Computed values

DFT-PBE run on TaMo in Cmmm, (010) surface, 7.0 Å film finished: vacuum work function = 4.70 eV
DFT-PBE run on hexagonal InP(10-10) surface in P63/mmc, 6.7 Å thick finished: vacuum work function = 5.25 eV; vs experimental value: InP (zincblende, F-43m): work function 4.65 eV
DFT-PBEsol run on monoclinic Hf3Se5Te in Cm, ultrathin sheet, 2 layers thick (remark: doubtful) finished: vacuum work function = 5.13 eV
DFT-r2SCAN run on tetragonal AlCu2Ti(110) surface in P4mm, 10.3 Å thick finished: vacuum work function = 4.28 eV
vdW-DF-C09 run on δ-WN(11-20) surface, 8.5 Å thick finished: vacuum work function = 4.35 eV; vs experimental value: WN (phase not stated): work function 5 eV (capacitor top electrode material)
DFT-r2SCAN run on cubic IrNbTa2(110) surface in Fm-3m, 9.0 Å thick finished: vacuum work function = 4.64 eV
DFT-PBE run on C54 TiSi2(001) surface, 4.2 Å thick finished: vacuum work function = 4.04 eV; vs experimental value: TiSi2 (Fddd): work function 3.95 eV
r2SCAN+rVV10 run on HfTiN2 in P4/mmm, (110) surface, 8.8 Å film finished: vacuum work function = 2.23 eV
DFT-PBE run on cubic InMnNi2(110) surface in Fm-3m, 8.6 Å thick finished: vacuum work function = 4.45 eV
r2SCAN+D3(BJ) run on trigonal CdSiS3 in P3m1, ultrathin sheet, 1-layer-thick film (remark: doubtful) finished: vacuum work function = 4.95 eV
r2SCAN+rVV10 run on trigonal GaIn2SeS3 in P3m1, ultrathin sheet, 1-layer-thick film (remark: doubtful) finished: vacuum work function = 4.30 eV
DFT-PBE run on hexagonal MoN(10-10) surface in P63/mmc, 9.9 Å thick finished: vacuum work function = 4.73 eV; vs experimental value: MoN (phase not stated): work function 5.33 eV (capacitor top electrode material)
r2SCAN+D3(BJ) run on α-As, ultrathin sheet, 4 layers thick (remark: doubtful) finished: vacuum work function = 4.24 eV; vs experimental value: As (R-3m): work function 4.79 eV (photoelectric)
DFT-PBEsol run on Ni2GeSi in P21/m, (010) surface, 6.8 Å film finished: vacuum work function = 4.78 eV
DFT-PBE run on bcc Fe(110) surface in Im-3m, 12.0 Å thick finished: vacuum work function = 4.75 eV; vs experimental value: work function 5.05 eV (bcc, single crystal, (110) face)
DFT-PBE run on L10 MnGa in P4/mmm, (110) surface, 9.6 Å film finished: vacuum work function = 4.53 eV
SCAN run on fcc Ca(110) surface, 17.4 Å thick finished: vacuum work function = 2.91 eV; vs experimental value: Ca (fcc, Fm-3m): work function 2.9 eV
DFT-PBEsol run on monoclinic PdTiSi2(010) surface in P21/m, 7.0 Å thick finished: vacuum work function = 4.54 eV
DFT (LDA) run on cubic AlFe3(110) surface in Fm-3m, 4.0 Å thick finished: vacuum work function = 4.68 eV
WC run on hexagonal Fe2SeTe(11-20) surface in P-6m2, 8.0 Å thick finished: vacuum work function = 4.90 eV
PBE+D3 run on CsCl-type AgLi(110) surface, 8.8 Å thick finished: vacuum work function = 3.46 eV
DFT-PBEsol run on orthorhombic IrTaSi2(100) surface in Pmn21, 8.3 Å thick finished: vacuum work function = 4.77 eV
DFT-PBE run on Nb2MnSi6 in C222, (001) surface, 13.1 Å film finished: vacuum work function = 3.82 eV
DFT-PBE run on Zr4CN in Cmmm, (010) surface, 7.7 Å film finished: vacuum work function = 3.10 eV